{"compound": "Ge vacancy with added 4 H near the interface of pseudomorphic Si0.5Ge0.5 on Si(001)", "system": "within Si0.5Ge0.5, 3.5 Å from interface no. 1", "method": "DFT (r2SCAN)", "remark": "one site in one model; not checked against measurements", "binding energy (positive if bound) relative to 4 separate atoms of interstitial H 8.1 Å into the Si0.5Ge0.5 (Fermi level at mid-gap of Si0.5Ge0.5) [eV]": 7.25, "binding energy (positive if bound) relative to 4 separate atoms of interstitial H 8.1 Å into the Si0.5Ge0.5 (Fermi level at the CBM of Si0.5Ge0.5) [eV]": 6.00}